{"formula": "2H-molybdenum ditelluride", "sg": "P63/mmc, no. 194", "case": "substitutional Ni on the Mo site", "xc": "r2SCAN+rVV10", "remark": "this charge state isn't settled", "distance from the Ni atom to its nearest neighbour, Te (charge -1) [Å]": 2.58, "displacement of the Ni atom from the lattice site (charge -1) [Å]": 0.05, "distance from the Ni atom to its nearest neighbour, Te (charge -2) [Å]": 2.47, "displacement of the Ni atom from the lattice site (charge -2) [Å]": 0.76}